Simulation summary

crystal  symmetry  system  theory  remark  result
pair of bare Ru(0001) and, as its reference, amorphous SiO$_{2}$ with 4.1 OH/nm²  -  initial uptake of (2,4-dimethylpentadienyl)(ethylcyclopentadienyl)ruthenium after the inhibitor 3-hexyne (100 Pa; a full layer wherever it stays), precursor at 10 Pa  transition-state theory on optB88-vdW//r2SCAN+rVV10 (no better than guessing on published processes)  r2SCAN+rVV10 missed its lab check on sticking probabilities; first steps on ideal surfaces, not a film's selectivity; one patch of a glass that a learned potential made; the slab has a lower form; this approach missed its lab check on selectivity; uptake on Ru(0001) is rough; uptake on SiO2 is rough  log10(R_Ru(0001)/R_SiO$_{2}$) for uptake at 250 °C -14.7; log10(R_Ru(0001)/R_SiO$_{2}$) for uptake at 350 °C -13.3
the reaction IrH(PF3)4(g) + SiH2Cl2(g) → IrSi(s) + 4 PF3(g) + 1/2 H2(g) + 2 HCl(g)  -  -  rev-vdW-DF2  this method missed its lab check, putting depositions too far uphill  ΔE$_{rxn}$ (electronic) 2.07 eV; thermodynamic driving force as ΔG of reaction at 200 °C, each gas at 1 bar -1.42 eV; thermodynamic driving force as ΔG of reaction at 300 °C, each gas at 1 bar -2.07 eV; thermodynamic driving force as ΔG of reaction at 400 °C, each gas at 1 bar -2.72 eV
LuNi  Pnma  r2SCAN structure, axes b < c < a  HSE06 hybrid DFT  -  ballistic-limit conductance per cross-sectional area, current crossing the (001) plane 0.394 ×10¹⁵ S/m²; ballistic-limit conductance per cross-sectional area, current crossing the (100) plane 0.566 ×10¹⁵ S/m²; ballistic-limit conductance per cross-sectional area, current crossing the (010) plane 0.649 ×10¹⁵ S/m²; ballistic-limit conductance per cross-sectional area, current crossing the (110) plane 0.669 ×10¹⁵ S/m²; ballistic-limit conductance per cross-sectional area, current crossing the (101) plane 0.468 ×10¹⁵ S/m²; ballistic-limit conductance per cross-sectional area, current crossing the (011) plane 0.567 ×10¹⁵ S/m²
clean (110) surface of molybdenum  -  surface Mo atom (bonded to 10 Mo, and to Cl of the adsorbate; level with the adsorbate-free surface's top heavy atom; one of 9 alike) beside reacted SnCl4 (split into Sn (on Mo) and 4 × Cl (on Mo)), coverage 0.89 per nm²  PBEsol ΔSCF on r2SCAN+rVV10 geometries  its lab check passed, but had no case like this; other products may be lower  E$_{B}$(Mo 3d5/2) (E$_{F}$ = 0, calibrated to one experimental line) 227.72 eV; Mo 3d5/2 relative binding energy (substrate line set to zero) -0.17 eV
H interstitial in an amorphous In-Zn mixed oxide (In:Zn = 1:1 by moles of metal)  -  charge +1, as a hydroxyl whose O is bonded to In at 2.26 Å, In at 2.27 Å, In at 2.37 Å, with the next O 2.05 Å from H  r2SCAN meta-GGA  a learned potential made the glass; this method's wavenumbers just missed their lab check  harmonic O-H stretching frequency 3500 cm-1; interatomic distance of the O–H bond 0.978 Å; H Bader charge 0.58 e
O-site vacancy at the (010)-plane 180° domain wall in Pca2₁ orthorhombic HfO$_{2}$  -  with the tetragonal pattern reversed and the polar layers in register, which is locally Pbca, charge +1, defect at (0.25, 0.25, 0.25) of the non-polar parent's cell, 4-fold O site, one defect per 53 Å² of wall  HSE06 on r2SCAN+rVV10 geometries  not checked against measurements; uncorrected for its images' field, which can attract the wall  energy of attraction between the defect and the domain wall (negative if they repel) -0.003 eV; magnitude of ΔE between the domains on either side of the wall 0.001 eV
Ti(0001) whose terrace holds 0.8 Cl atoms per nm²  -  etch step *TiCl + *Cl → TiCl2(g) (the Ti is an adatom, and takes Cl from the terrace), 1.19 nm² cell  r2SCAN+rVV10  not checked against measurements; r2SCAN+rVV10's magnetism here may be an artefact; the saddle may be that of another motion  ΔE‡ 0.23 eV; reverse activation barrier relative to the adsorbed products 0.10 eV
Rh(NH$_{2}$)(OAc)⁺ + OAc⁻ channel in the electron-impact ion-pair dissociation of gas-phase Rh(NH$_{2}$)(OAc)$_{2}$  -  -  ωB97M-V//ωB97X-D3(BJ)  not checked against measurements  E$_{th}$ (thermochemical, 0 K) 7.93 eV
amorphous form of InGaZnO$_{4}$  -  Ga atom (bonded to 4 O; 3.45 Å from the defect) at an O vacancy holding one H (charge -1; as H on metal; the missing O was bonded to 3 In; nearest metals In at 1.9 Å, In at 2.0 Å, In at 2.2 Å, Zn at 3.0 Å and In at 3.1 Å)  LAK on r2SCAN geometries  such values missed their lab check; a learned potential made the glass; it may ionize in a larger cell; metals trap two of the electrons, and in HSE06 such forms are almost never as stable as charge +1  quadrupole interaction constant C_Q of the ⁷¹Ga nucleus -23.1 MHz
(2×1)-reconstructed Ge(100) surface with each dimer capped by one OH and one H and all OH on the same side of the row  -  band of the skeletal bend at Hf bonded to three N and O (mixed with the motion of the slab's own bonds; Hf-O stretch of O bonded to Ge and Hf; one mode per cell) at the reacting site after the step O-H* + Hf(NEtMe)4 → O-Hf(NEtMe)3* + HNEtMe, 1.3 nm² cell  DFT (PBEsol)  the product may have lower forms  harmonic vibrational frequency 313 cm-1
BPSG (Si$_{28}$B$_{6}$P$_{4}$O$_{75}$ model, Si:B:P = 14:3:2)  -  one He atom, at one cell's bottleneck, in a ring of 5 Si, 3 B, 1 P and 9 O atoms, centred 1.91 Å from the nearest atom of the undisturbed glass, closest contact He to B 2.22 Å  transition-state theory on r2SCAN+rVV10  not checked against measurements; the glass is a bond-switching model; uncertain by an order of magnitude or more; a real film may be far more permeable  log_10 of the 25 °C dilute-gas permeability through that cell, expressed in mol s⁻¹ m⁻¹ Pa⁻¹ -19.2; log_10 of the 200 °C dilute-gas permeability through that cell, expressed in mol s⁻¹ m⁻¹ Pa⁻¹ -17.0; log_10 of the 400 °C dilute-gas permeability through that cell, expressed in mol s⁻¹ m⁻¹ Pa⁻¹ -15.8; log_10 of the 900 °C dilute-gas permeability through that cell, expressed in mol s⁻¹ m⁻¹ Pa⁻¹ -14.6
silicon nitride  -  nitrogen recoil atom, β-Si3N4 structure, on a threefold axis, bonded to 3 Si, 182-atom cell at 0 K, kicked about 3° off [-1010], 50° from pointing at a bonded neighbour, on a line that passes 1.3 Å from the Si atom 1.1 Å ahead, one trajectory after a recoil of 14.3 eV  RPBE on r2SCAN geometries  not checked against measurements  excess potential energy ΔE$_{pot}$ over the pristine lattice at the trajectory's highest-energy snapshot 11.52 eV
Mn substituting for Al at the Σ3 (111)[1$\bar{1}$0] symmetric tilt grain boundary in CsCl-type RuAl  -  1.62 solute atoms per nm²  LDA + Landauer transport  the same calculation in r2SCAN missed its lab check on pure metals' clean boundaries; the solute hardly binds there; the solute's site lies off the boundary plane; what a magnetic solute adds depends strongly on the functional; may not be converged  AR_↑ 3.19 fΩ m²; AR_↓ 2.99 fΩ m²
O-covered Al(110) at a coverage of 13.3 O atoms/nm², starting from the clean surface  -  removal of one surface atom as AlO(g), 0.90 nm² cell  rev-vdW-DF2//r2SCAN+rVV10  not checked against measurements; a rebuilt layer, which a real surface needn't reach; an upper bound  removal energy at the easiest site found, with any ligands taken from the surface 6.53 eV
gas-phase dissociation TeMe(SMe)⁻ → TeMe⁻ + SMe  -  -  ωB97M-V//ωB97X-D3(BJ)  not checked against measurements  dissociation energy (T = 0 K) 1.06 eV
carbon  No. 227  substitutional Hg impurity, net spin 2 μB at charge 0 and 1 μB at charge -1  HSE06 hybrid DFT  the spin is unsure; such values missed their lab check  lattice relaxation energy in charge state 0, starting from the relaxed structure of charge state -1 0.14 eV; mean number of phonons emitted (Huang–Rhys factor) on relaxing in charge state 0 from the charge -1 geometry 3.7; effective vibrational energy ħΩ of the charge 0 state along the 0/-1 configuration coordinate 37 meV; lattice relaxation energy in charge state -1, starting from the relaxed structure of charge state 0 0.13 eV; mean number of phonons emitted (Huang–Rhys factor) on relaxing in charge state -1 from the charge 0 geometry 3.6; effective vibrational energy ħΩ of the charge -1 state along the 0/-1 configuration coordinate 38 meV